Simulation summary

With DFT-r2SCAN, we obtain for Sn on the Mo site at the (112)[1-10] symmetric tilt grain boundary in C11b MoSi$_2$ (solute at the Mo site with the most free volume, 1 atom per 0.82 nm²) (remark: not checked against measurements) an impurity segregation energy with respect to a substitutional lattice site in bulk MoSi$_2$ (negative if bound) of -2.94 eV.